Computed values

Task: estimate the TASK on r²SCAN geometries result for cubic ZnS (F-43m) doped with Cl on 6.25% of the S sites (1.6×10²¹ cm⁻³) (periodic dopants in the neutral charge state, lattice vectors of the r2SCAN-relaxed undoped host, spin-orbit effects omitted) (remark: the same calculation in HSE06 missed its lab check).
Answer: computed ΔEg on doping (host-like band edges) -0.085 eV

Task: estimate the optB88-vdW//rev-vdW-DF2 result for RhCl3 adsorbed on (110)-oriented, Al/Rh-terminated RhAl after prior adsorption of 4.9 C2H5 per nm² (1.01 nm² surface supercell) (remark: the same calculation in rev-vdW-DF2 missed its lab check on clean surfaces).
Answer: surface binding energy of the adsorbate, Eb (negative if bound) -3.30 eV

Q: What does harmonic transition-state theory on optB88-vdW//rev-vdW-DF2 give for the dissociation step SiI2OH(a) → SiI2(a) + OH(a) on the Si-terminated (10-11) slab of hexagonal MoSi2 (remark: the same calculation in rev-vdW-DF2 missed its lab check on barriers; the surface itself rearranges)?
A: The log10 of the reverse reaction rate per site in s⁻¹ at unit coverages and 300 °C is 8.9.

Q: What does LAK on r²SCAN geometries give for an O atom (bonded to 3 Ga; 3.18 Å from the defect) at interstitial H (charge -1; as a hydroxyl; nearest metals Ga at 2.4 Å, Ga at 2.5 Å, Ga at 2.8 Å, Ga at 3.0 Å and Ga at 3.2 Å) in amorphous gallium-zinc oxide (5:1 Ga:Zn) (remark: such values missed their lab check; a learned potential made the glass; metals trap two of the electrons; includes a lasting rearrangement of the glass)?
A: The nuclear quadrupole coupling constant C_Q of ¹⁷O is 5.25 MHz.

Task: estimate the HSE06 result for an O atom (bonded to 3 Al at 1.77 to 1.83 Å; 4.0 Å from the defect's centre; 3.0 Å into the amorphous Al2O3 from the interface) at an O vacancy (charge +2; 2.6 Å into the amorphous Al2O3 from the interface) in a stack of amorphous Al2O3 on (-201) β-Ga2O3 (remark: one small model of the interface; the glass has partly ordered; includes a wider rearrangement of the stack).
Answer: ground-state intrinsic atomic orbital charge q_IAO of O -0.89 e

Q: What does r²SCAN+rVV10 give for sphalerite-structure AlN:(Li,Ta) with 12.5 at.% Li and 12.5 at.% Ta relative to all cations (fully relaxed, single Al36Li6Ta6N48 SQS) (remark: the same calculation in HSE06 missed its lab check)?
A: The computed VBM–CBM gap (counting any defect levels) is 0.99 eV.

Q: What does rev-vdW-DF2 give for subsurface interstitial P under the W(100) surface (1.2 P atoms/nm², most stable site 2.15 to 4.3 Å deep) (remark: metastable, as a structure with a displaced host atom lies over 1 eV lower)?
A: The vertical position of P above the clean surface's outermost atoms is -4.35 Å, the r(P–nearest W) is 2.18 Å and the QTAIM charge of P is -1.02 e.

Q: What does harmonic transition-state theory on RPBE//rev-vdW-DF2 give for the reaction Ni(tmeda)* → Ni* + tmeda* on Ni/Si-terminated NiSi(010) (axes b < a < c) (tmeda: tetramethylethylenediamine)?
A: The log10(kf/s⁻¹) at 200 °C is 8.7, the log10(kf/s⁻¹) at 300 °C is 9.6, the log10(kf/s⁻¹) at 400 °C is 10.2 and the log10 of the reverse reaction rate per site in s⁻¹ at unit coverages and 300 °C is 13.1.

Task: estimate the LC-ωPBE-D3(BJ)/SMD//B3LYP-D4 with no outer waters result for the aqueous equilibrium [Al(C2H4NO2)2(H2O)2]⁺ + C2H4NO2⁻ ⇌ [Al(C2H4NO2)3] + 2 H2O (ligand, in any protonation state: glycinate) (remark: the same calculation in ωB97M-V/SMD missed its lab check; the method's mean absolute error on like measurements is 10.4 log units).
Answer: common logarithm of the equilibrium binding constant at 25 °C 16.8

Task: estimate the r²SCAN with a full core hole result for an O atom (neighbours Ga at 1.82 Å (which has 4 O), In at 2.07 Å (6 O), In at 2.19 Å (5 O)) in amorphous indium-gallium oxide (2:1 In:Ga) (quenched structure 4 without defects, reorganized into a lower-energy form, spectrum broadened by 1 eV, energy scale aligned using the measured ZnO peak) (remark: not checked against measurements; a learned potential made the glass).
Answer: peak absorption cross section at the oxygen K edge (1st peak out of 4) 1.24 Mb, O K-edge XANES peak height (absolute cross section, 2nd of 4 peaks) 0.74 Mb, absolute height of the 3rd of 4 oxygen K-edge absorption peaks 0.74 Mb and maximum cross-section of the 4th of 4 peaks in the O K-edge absorption spectrum 0.46 Mb

Task: estimate the HSE06 result for interstitial H near the interface of pseudomorphic Al0.25Ga0.75As on GaAs(001) (5.6 Å into the Al0.25Ga0.75As from interface 1, bonded to 1 As + 1 Ga at charge +1, bonded to 1 Al at charge -1) (remark: one site in one model; a metastable level; its depth differs with its charge; this method missed its lab check).
Answer: thermodynamic charge transition level ε(0/-1) referenced to the GaAs valence band maximum 0.12 eV, conduction band minimum of GaAs minus the (0/-1) charge transition level 1.12 eV, thermodynamic charge transition level ε(0/-1) referenced to the Al0.25Ga0.75As valence band maximum 0.26 eV and conduction band minimum of Al0.25Ga0.75As minus the (0/-1) charge transition level 1.31 eV

Q: What does PBEsol ΔSCF on HSE06 geometries give for an N atom (bonded to 3 Si at 1.71 to 1.78 Å; 4.8 Å from the defect's centre; 5.3 Å into the amorphous Si3N4 from the interface at the N face (000-1) of GaN) at an N vacancy (charge 0; spin moment 1 μB; 5.1 Å into the amorphous Si3N4 from the interface at the Ga face (0001) of GaN) in a stack of Si3N4 on the polar faces of GaN (remark: atoms' shifts narrowly missed their lab check; one small model of the interface; includes a wider rearrangement of the stack; atoms move off their sites; a lower structure may be missing)?
A: The initial-state N 1s binding energy shift relative to the same atom in the defect-free structure is -0.26 eV and the final-state term of ΔEB(N 1s) relative to the same atom in the defect-free model is 0.01 eV.